First-principles data

MgGeN₂ [I4̄2d, tetragonal], (110) facet, 5.0 Å film by HSE06 hybrid DFT → average distance from each atom to its closest neighbor 1.841 angstrom, extent of the slab's atomic coordinates along the surface normal 3.578 angstrom, smallest interatomic separation 1.732 angstrom
orthorhombic KCNS, (010) facet, 6.6 Å film by r2SCAN meta-GGA → average distance from each atom to its closest neighbor 1.688 angstrom, extent of the slab's atomic coordinates along the surface normal 5.576 angstrom, smallest interatomic separation 1.179 angstrom
Co4AgSe8 [F-43m], (001) surface, 10.0 Å film by r2SCAN meta-GGA → average distance from each atom to its closest neighbor 2.331 angstrom, extent of the slab's atomic coordinates along the surface normal 8.049 angstrom, smallest interatomic separation 2.233 angstrom
BiGaSnTe [R3m, rhombohedral], 2D slab, 1 layer by r2SCAN+D3(BJ) → average distance from each atom to its closest neighbor 2.703 angstrom, z_max − z_min of the atomic positions 5.220 angstrom, unit-cell parameter a 4.280 angstrom
Hf₃Ti₂C₂N₃ [Imm2, orthorhombic], (010) facet, 8.9 Å film by r2SCAN meta-GGA → average distance from each atom to its closest neighbor 2.142 angstrom, extent of the slab's atomic coordinates along the surface normal 6.849 angstrom, smallest interatomic separation 2.028 angstrom
La5PtZn4 [P4/mmm], (110) surface, 10.5 Å film by r2SCAN meta-GGA → average distance from each atom to its closest neighbor 3.068 angstrom, extent of the slab's atomic coordinates along the surface normal 8.096 angstrom, smallest interatomic separation 2.945 angstrom
FePtCu₂ [I4̄m2, tetragonal], (100) facet, 5.5 Å film by r2SCAN meta-GGA → average distance from each atom to its closest neighbor 2.562 angstrom, extent of the slab's atomic coordinates along the surface normal 3.848 angstrom, smallest interatomic separation 2.530 angstrom
BaHfS₃ [R3̄c, rhombohedral], (101̄0) facet, 8.1 Å film by HSE06 hybrid DFT → average distance from each atom to its closest neighbor 2.516 angstrom, extent of the slab's atomic coordinates along the surface normal 7.983 angstrom, smallest interatomic separation 2.315 angstrom
Cr₃C₂ [R3̄c, rhombohedral], (0001) facet, 6.8 Å film by GGA-PBEsol → average distance from each atom to its closest neighbor 1.880 angstrom, extent of the slab's atomic coordinates along the surface normal 6.294 angstrom, smallest interatomic separation 1.855 angstrom
Mg2Cd2ZnS5 [Imm2], (100) surface, 4.0 Å film by HSE06 hybrid DFT → average distance from each atom to its closest neighbor 2.354 angstrom, extent of the slab's atomic coordinates along the surface normal 2.451 angstrom, smallest interatomic separation 2.263 angstrom
SrZn2 [P6/mmm], (10-11) surface, 14.2 Å film by r2SCAN meta-GGA → average distance from each atom to its closest neighbor 2.799 angstrom, extent of the slab's atomic coordinates along the surface normal 11.92 angstrom, smallest interatomic separation 2.533 angstrom
body-centered cubic V, (0001) facet, 10.6 Å film by r2SCAN meta-GGA → average distance from each atom to its closest neighbor 2.423 angstrom, extent of the slab's atomic coordinates along the surface normal 9.616 angstrom
WAlO4 [C2/m], (110) surface, 4.8 Å film by HSE06 hybrid DFT → average distance from each atom to its closest neighbor 1.823 angstrom, extent of the slab's atomic coordinates along the surface normal 3.780 angstrom, smallest interatomic separation 1.802 angstrom
V₃Ru₃Ga₂ [R3m, rhombohedral], (112̄0) facet, 8.4 Å film by r2SCAN meta-GGA → average distance from each atom to its closest neighbor 2.478 angstrom, extent of the slab's atomic coordinates along the surface normal 7.179 angstrom, smallest interatomic separation 2.395 angstrom
MgAu₂F₈ [C2/m, monoclinic], 2D slab, 1 layer by HSE06+D3 → average distance from each atom to its closest neighbor 1.923 angstrom, z_max − z_min of the atomic positions 2.977 angstrom, unit-cell parameter a 6.490 angstrom, cell length b 8.967 angstrom
MgBeSe₂ [Cm, monoclinic], (010) facet, 3.8 Å film by HSE06 hybrid DFT → average distance from each atom to its closest neighbor 2.226 angstrom, extent of the slab's atomic coordinates along the surface normal 2.807 angstrom, smallest interatomic separation 2.118 angstrom